{"formula": "Al(CH3)I2 at Al-terminated ZrAl3(110) (D0₂₃ phase)", "xc": "detailed balance with unit sticking on r2SCAN+rVV10//rev-vdW-DF2", "remark": "the same calculation in rev-vdW-DF2 missed its lab check on binding energies; some starts fell apart, so it may be short-lived", "base-10 logarithm of the desorption rate constant in s⁻¹ at 200 °C": -3.5, "base-10 logarithm of the desorption rate constant in s⁻¹ at 300 °C": 0.2, "base-10 logarithm of the desorption rate constant in s⁻¹ at 400 °C": 2.8}